At the PBEsol on HSE06 geometries level, the Ca_Al–Si_Al center in α-aluminum(III) oxide (charge +2, spin 1, about C1 symmetry, nucleus: O with 3 Al at 1.86 to 1.93 Å and 1 Ca at 2.14 Å, 2.15 Å from the atom with the most spin) shows an isotropic ¹⁷O hyperfine constant A_iso of -21.6 MHz, a ¹⁷O anisotropic HFCC A_aniso (A∥ = A_iso + 2A_aniso) of -27.2 MHz, a ¹⁷O quadrupole coupling constant of -4.36 MHz and a spin-up minus spin-down electron count in the atom's Voronoi cell of 0.337 electrons.

According to PBEsol on HSE06 geometries, the Al_Hf–Al_Hf center in ferroelectric orthorhombic hafnium(IV) oxide (charge -1, spin 1/2, about C1 symmetry, nucleus: O with 1 Al at 1.86 Å and 1 Hf at 2.20 Å, with the most spin) (remark: this charge is never the stable one; the electron may be partly the host's own) has an isotropic ¹⁷O hyperfine constant A_iso of -28.5 MHz, a ¹⁷O anisotropic HFCC A_aniso (A∥ = A_iso + 2A_aniso) of -91.9 MHz, a ¹⁷O quadrupole coupling constant of -9.14 MHz and a spin-up minus spin-down electron count in the atom's Voronoi cell of 0.599 electrons.